Simulation summary

β-Si3N4(0001) functionalized with NH2 at 6.0/nm² and NH at 6.0/nm², band of the rock of NH2 bonded to Si (4 modes per cell) at the reacting site before the step N-H* + Hf(MeCp)2Me(OMe) → N-Hf(MeCp)2(OMe)* + CH4, 1.5 nm² cell / rev-vdW-DF2 (remark: not checked against measurements) / IR intensity per cell from the dynamic dipole normal to the surface: 3.8 km/mol
a-SiO2 (4.1 OH/nm²), (tert-butyl)(dimethylamino)dimethylsilane adsorbed, 1.45 nm² cell / ωB97M-V//r2SCAN+rVV10 (remark: not checked against measurements; one patch of a glass that a learned potential made; the slab has a lower form) / adsorption energy of the intact molecule, negative when bound: -1.05 eV
the gas-phase ion-pair formation e⁻ + InF2Cl → InFCl⁺ + F⁻ + e⁻ / CCSD(T)//ωB97X-D3(BJ) (remark: not checked against measurements) / thermochemical reaction threshold ΔE(0 K): 9.67 eV
aurostibite (gold diantimonide), r2SCAN structure / r2SCAN meta-GGA / ballistic conductance per unit area across the (001) plane: 0.479 ×10¹⁵ S/m² / ballistic conductance per unit area across the (110) plane: 0.436 ×10¹⁵ S/m² / ballistic conductance per unit area across the (111) plane: 0.441 ×10¹⁵ S/m²
the gas-phase reaction Si(OiPr)4 + H2S → Si(OiPr)3(SH) + iPrOH / r2SCAN-D4//PBE0-D3(BJ) (remark: not checked against measurements; the barrier from the reactants' complex may be much higher) / one-step enthalpic barrier at 298 K, measured from the isolated reactants: 112.7 kJ/mol
amorphous 3:1:1 indium-gallium-zinc oxide, H atom (of a hydroxyl; nearest O at 0.968 and 2.78 Å; its O has In at 2.25 Å (which has 6 O), In at 2.37 Å (6 O)) at interstitial H (charge -1; as a hydroxyl; nearest metals In at 2.7 Å, In at 2.7 Å, In at 3.0 Å, In at 3.3 Å and In at 3.5 Å) / r2SCAN meta-GGA (remark: such values missed their lab check, which had only other elements; a learned potential made the glass; it may ionize in a larger cell; metals trap two of the electrons, and in HSE06 such forms are almost never as stable as charge +1) / ²H quadrupole coupling constant C_Q: 0.301 MHz / electric field gradient asymmetry parameter: 0.08
ordered Hf0.5Zr0.5O2 (No. 2), sodium interstitial, an ordered alloy / DD-RSH-CAM / d_min(Na–O), q = +1: 2.03 Å / d_min(Na–O), q = 0: 2.04 Å
diamond cubic Si (Fd-3m), Sc on Si's site, charge -1, no free-carrier scattering / r2SCAN + T-matrix and Boltzmann transport (remark: this method missed its lab check on dopants that give free carriers; rough, as it's largely extrapolated to long waves; its structure depends on the supercell's size) / phononic thermal conductivity at room temperature with 1 × 10²¹ defects per cubic centimetre: 22.8 W m⁻¹ K⁻¹
V_O in amorphous In-Ga-Zn-O (In:Ga:Zn = 2:1:3 at. ratio), 162-atom sample no. 6 / r2SCAN meta-GGA (remark: a learned potential made the glass; not checked against measurements) / effective long-range hopping barrier with the deepest site as energy zero, charge +2: 1.18 eV
vacancy-compensated Y-doped Hf0.5Zr0.5O2 (monoclinic, P21/c) with 6.25% Y on cation sites and 1.56% vacancies on O sites, clamped to the polar phase's (001) plane at +3% biaxial strain, in its own lowest orientation, one quasi-random Hf15Zr15Y2O63 cell / r2SCAN+rVV10 / effective coordination number around O: 3.4 / mean bond length of oxygen atoms: 2.143 Å
amorphous indium-gallium oxide (3:1 In:Ga), In atom (bonded to 6 O at 2.06 to 2.48 Å), defect-free, quenched sample 4 / LAK on r2SCAN geometries (remark: such values missed their lab check, which had only other elements; a learned potential made the glass) / C_Q (e²qQ/h) of ¹¹⁵In: -225 MHz
reaction Rh(acac)(CO)2(g) + 3 (CH3)2NNH2(g) → Rh(s) + 3 CH3NCH2(g) + 3 HCN(g) + 4 CO(g) + 13/2 H2(g), acac: acetylacetonate / ωB97M-V with measured sublimation enthalpies (remark: this method missed its lab check) / change in enthalpy on reaction, ΔH, at 298 K: 6.48 eV
free-standing (111) slab of polar orthorhombic (Pca21) ZrO2 with 2 cation layers, polar axis c, bare / HSE06 on r2SCAN+rVV10 geometries (remark: not checked against measurements) / energy of the parent bulk crystal relative to the bulk monoclinic (P21/c) phase: 62.7 meV per cation / vacuum level (VL) offset of the +P face with respect to the −P face: -0.38 eV
amorphous indium-gallium oxide (1:1 In:Ga), In atom (neighbours O at 2.08, 2.13, 2.13, 2.17 and 2.26 Å; nearest metal Ga at 3.02 Å; 2.52 Å from the defect) at an O vacancy (charge +1; the missing O was bonded to 3 In and 1 Ga; nearest metals In at 2.1 Å, In at 2.2 Å, In at 2.5 Å, Ga at 3.2 Å and Ga at 3.2 Å) / LAK on r2SCAN geometries (remark: not checked against measurements; a learned potential made the glass; the isotropic part lacks core polarization; this form is never the stable one in HSE06) / isotropic hyperfine interaction with the indium-115 nucleus: 235 MHz / A_min(¹¹⁵In) (hyperfine principal value of smallest magnitude): 223 MHz / intermediate-magnitude principal value of the ¹¹⁵In hyperfine tensor: 225 MHz / principal value of A(¹¹⁵In) with the largest magnitude: 257 MHz
single-layer SnTe with the SnS-type structure, at +4% strain along the armchair axis with the other axis held, relaxed from a polar start / DFT-LDA (remark: not checked against measurements) / normal component of the 2D stress tensor along armchair (tension-positive convention): 1.33 N/m / 2D normal stress along the zigzag axis (tension positive, compression negative): 0.84 N/m
amorphous Si36N22C28H54 (SiCN:H, [H] = 39 at.%), one H2O molecule, at one cell's bottleneck, centred 2 Å from the nearest atom of the undisturbed glass, closest contact H to H 1.92 Å / PBE0-D3(BJ) on r2SCAN+rVV10 geometries (remark: not checked against measurements; the glass is a bond-switching model; for the intact gas, which may also react with the glass) / permeation barrier (highest point on the lowest-barrier path through the glass, relative to the free gas): -0.14 eV / activation energy for diffusion, from the most stable site to the top of the easiest path through the glass: 0.30 eV